Calculated properties

| Crystal | Case | Functional | Remark | Shortest distance d(Ta–Ti) across the vacancy site [angstrom] |
|---|---|---|---|---|
| V_N defect in the TiN(001)–a-Ta2O5–TiN(001) sandwich | electrode plane in contact with the oxide, interface 1, first shell of 1 Ta + 5 Ti, defect coverage 8.6×10¹³ cm⁻² | r²SCAN | one site in one model | 2.87 |